First-principles data

Re diffusing along the (10-12)[1-210] STGB of hcp Ru by r2SCAN (remark: this method missed its lab check) => ΔE$_{seg}$ (reference: most stable solute site in bulk Ru, negative = segregation favored) -0.05 eV
Ti diffusion along the coincidence interface of Ru(0001) with Al-terminated α-Al2O3(0001), lattices matched 3:1 by surface cells, in-plane rotation 30°, Al$_2$O$_3$ lattice strained to fit by -1.6% and -1.6% by PBEsol (remark: the same calculation in r2SCAN missed its lab check; an idealized interface; the cell's two interfaces act on each other across the thin layer) => ΔE$_{seg}$ (reference: most stable solute site in bulk Ru, negative = segregation favored) -1.30 eV
S diffusion along the coincidence interface of Ru(0001) with Si-terminated 3C-SiC(111), lattices matched 4:3 by surface cells, in-plane rotation 30°, SiC lattice strained to fit by 1.4% and 1.4% by RPBE (remark: the same calculation in r2SCAN missed its lab check; an idealized interface) => ΔE$_{seg}$ (reference: most stable solute site in bulk Ru, negative = segregation favored) -1.27 eV
Cu diffusion along the coincidence interface of Ru(0001) with bcc Ta(110), 6:5 lattice match, 19.5° rotation, strains of 0.2% and -1.8% in Ta by r2SCAN (remark: this method missed its lab check; an idealized interface; metastable, as the host can rebuild around the defect) => ΔE$_{seg}$ (reference: most stable solute site in bulk Ru, negative = segregation favored) -0.51 eV